amorphous SiO2 with 4.1 OH per nm², reaction O-H* + Zr(NMe2)4 → O-Zr(NMe2)3* + HNMe2 (first ligand exchange), 1.45 nm² cell / r2SCAN+rVV10 (remark: one patch of a glass that a learned potential made; other bonds change too; the saddle covers only a later part of the step) / TS bond length of the new H-N bond 1.02 angstrom / TS bond length of the new Zr-O bond 2.95 angstrom / saddle-point distance R(O···H) of the bond broken in the reaction 2.41 angstrom / saddle-point distance R(Zr···N) of the bond broken in the reaction 2.53 angstrom
monoclinic hafnia, defect pair of a substitutional Zr impurity at the Hf site and a Cu interstitial ($\mathrm{Zr_{Hf}}$–$\mathrm{Cu_{i}}$), global-minimum configuration found for each charge state / r2SCAN (remark: not checked against measurements) / charge-state transition level (+1/-1) referenced to the VBM 3.92 eV / pressure derivative of the (+1/-1) level position above the valence-band maximum 21 meV/GPa / pressure coefficient of E$_{C}$ − ε(+1/-1) -16 meV/GPa